Calculated properties

aqueous [Ca(C2H4NO2)(OH)(H2O)5], capped trigonal prismatic, singlet, ligand bound by 1 carboxyl O; ligand, in any protonation state: glycinate; B3LYP-D4/C-PCM with no outer waters; bond length from Ca to the ligand's carboxyl O: 2.394 Å; bond length from Ca to hydroxide: 2.302 Å; shortest bond length from Ca to water: 2.406 Å; longest bond length from Ca to water: 2.626 Å